Simulation summary

PBE0-D3(BJ)//ωB97X-D3(BJ) run on gas-phase abstraction Rh(MeCp)(chd) + O → Rh(cyclo[CH2CHCHCHCHCH])(MeCp) + OH, chd: 1,3-cyclohexadiene (remark: the same calculation in ωB97M-V missed its lab check on transition metals' reaction enthalpies) finished: 298 K reaction enthalpy = -87.2 kJ mol⁻¹